Computed values

[PBEsol] Sc4CoNi3 (P4/mmm), (110) surface, 6.6 Å film: surface energy = 1.6 J/m^2
[r²SCAN] IrAu2Zn5 (C2/m, monoclinic), neutral v_{Zn} defect (next to 4 Ir and 8 Zn), 32-atom cell: average outward displacement of the defect's nearest neighbors = -0.101 Å, maximum host-atom displacement = 0.313 Å
[r²SCAN] Cs2HOCl (P2_1/m, monoclinic) (remark: doubtful): hole effective mass mh* harmonically averaged over directions = 4.306 mₑ
[r2SCAN+D3(BJ)] ZrTiS2Se2 (P2/m), sheet, 2 layers (remark: doubtful: the gap is so narrow that the bands may be crossed or inverted): calculated minimum vertical band gap = 0.234 eV
[SevenNet-l3i5 (machine-learned potential)] Mn3PtS8 (R-3m, rhombohedral) (remark: doubtful: it includes the strain energy of another functional's geometry): formation enthalpy = -0.5 eV/atom
[r2SCAN+SOC] Mg4Pt2GaSi (P-6m2) (remark: doubtful: it includes the strain energy of another functional's geometry): formation enthalpy = -0.7 eV/atom
[r²SCAN] (10-10)-oriented Sc3Pd2Cu surface (P-3m1, trigonal), 11.9 Å film: density of states within about 0.2 eV of the Fermi energy = 0.704 states/eV per atom
[r2SCAN-L] orthorhombic ruthenium diboride, W_{Ru} defect, 1 in 8: density of states within about 0.4 eV of the Fermi energy = 0.213 states/eV per atom